## Ce<sub>3</sub>BiTe<sub>2</sub> (P-3m1)
r²SCAN+rVV10 results
DOS at E<sub>F</sub> with SOC: 0.88 per eV per atom

## CsMg<sub>2</sub>Zn<sub>2</sub>P<sub>3</sub> (Pmmm)
r2SCAN results
average volume of cesium atoms by Bader partitioning: 37.5 Å3
average volume of magnesium atoms by Bader partitioning: 6.1 Å3
average volume of zinc atoms by Bader partitioning: 16.1 Å3
average volume of phosphorus atoms by Bader partitioning: 34.6 Å3

## Sc<sub>3</sub>Ru<sub>2</sub>Cd (P4/mmm)
r2SCAN results
real permittivity ε′ at 633 nm: 2.3
ε″(633 nm): 13

## AgGaP<sub>2</sub>O<sub>7</sub> (P2<sub>1</sub>/c)
r2SCAN results
density: 4.41 g/cm^3

## Y<sub>3</sub>Cu<sub>2</sub> (Cmmm)
r2SCAN results
compression modulus: 59 GPa

## C2H4N4O (P21/c)
r²SCAN+rVV10 results
carbon 2p occupation number per atom: 2.4
VBM-referenced center of mass of the occupied C 2p partial DOS: -5.65 eV
hydrogen 1s occupation number per atom: 0.6
VBM-referenced center of mass of the occupied H 1s partial DOS: -6.06 eV
oxygen 2p occupation number per atom: 4.7
VBM-referenced center of mass of the occupied O 2p partial DOS: -2.54 eV

## YCu<sub>4</sub>Ge<sub>2</sub> (P4<sub>2</sub>/mnm)
r2SCAN results
enthalpy of formation: -0.35 eV per atom

## Ca<sub>2</sub>PtGe<sub>3</sub> (Fmmm)
r2SCAN results
DOS at E<sub>F</sub> with SOC: 0.34 per eV per atom